Formula  Space group  Method  Enthalpy of formation [eV per atom]
Zn2ScInAl2O8  C2/m  r2SCAN  -2.62
HfNF  Pmn2_1  SevenNet-0 (machine-learned potential)  -2.50